WEuRa<sub>2</sub>O<sub>6</sub> (space group Fm-3m, #225)
functional: DFT-r2SCAN
CIE L*: 39
color coordinate a*: -2
color parameter b*: -7
CIE 1976 a,b chroma: 7

InZn<sub>5</sub>Hf<sub>6</sub> (space group Immm, #71)
functional: DFT-r2SCAN
CIE L*: 77
color coordinate a*: 2
color parameter b*: 0.00
CIE 1976 a,b chroma: 2

Cu<sub>3</sub>Ba<sub>2</sub> (space group R-3m, #166)
functional: DFT-r2SCAN
CIE L*: 70
color coordinate a*: 6
color parameter b*: 2
CIE 1976 a,b chroma: 6

ZnPd<sub>9</sub>Ti<sub>2</sub> (space group P4/mmm, #123)
functional: DFT-r2SCAN
CIE L*: 84
color coordinate a*: 4
color parameter b*: 1
CIE 1976 a,b chroma: 4